Calculated properties

A (101)-oriented surface of Ba9In4 [I4/m, No. 87] (film thickness 16.2 Å) was studied in r²SCAN, where its surface energy equals 0.38 J/m². Within PBEsol, a (010)-oriented surface of CaTa2O6 [C2/m, No. 12] (film thickness 7.6 Å) is found to have a surface energy of 0.97 J/m². Within HSE06, the (100) surface of TaNb8 [I4/mmm] (9.8 Å film) (remark: doubtful: it includes the strain energy of another functional's geometry) is found to have a surface energy of 2.37 J/m². Within r²SCAN, a (100)-oriented surface of Ca4BiTe2Br [I4/mmm, No. 139] (film thickness 15.7 Å) is found to have a surface energy of 0.36 J/m². A (110)-oriented surface of TiNb2Mo3 [P4/mmm, No. 123] (film thickness 4.5 Å) was studied in PBEsol, where its surface energy equals 2.71 J/m². A (010)-oriented surface of YbBr2 [Pnnm, No. 58] (film thickness 10.2 Å) was studied in r²SCAN, where its surface energy equals 0.30 J/m². Within r²SCAN+SOC, a (100)-oriented surface of Sc3Se2S [Immm, No. 71] (film thickness 3.7 Å) is found to have a surface energy of 0.90 J/m². A (001)-oriented surface of HfGe [Fm-3m, No. 225] (film thickness 10.7 Å) was studied in optB88-vdW, where its surface energy equals 1.11 J/m². A (001)-oriented surface of Sb3Te2Se2 [C2/m, No. 12] (film thickness 14.3 Å) was studied in HISS (remark: doubtful: it includes the strain energy of another functional's geometry), where its surface energy equals 0.07 J/m². A (010)-oriented surface of TiNbAl6 [C2/m, No. 12] (film thickness 9.5 Å) was studied in PBEsol, where its surface energy equals 2.10 J/m². A (010)-oriented surface of Mn2TiSe4 [Cm, No. 8] (film thickness 3.5 Å) was studied in PET-OMat-S (machine-learned potential), where its surface energy equals 0.14 J/m². A (010)-oriented surface of NiPS [P21/c, No. 14] (film thickness 5.5 Å) was studied in HSE06 (remark: doubtful: it includes the strain energy of another functional's geometry), where its surface energy equals 0.53 J/m².